orthorhombic Co₅Mn (Cmmm) by DFT (r2SCAN) → log moment slope with log volume 0.44, hydrostatic bulk modulus 187 GPa
rhombohedral AsPo₃Tl₃ (R3m) by r²SCAN+rVV10 → states at Fermi level with spin-orbit coupling 0.07 per eV per atom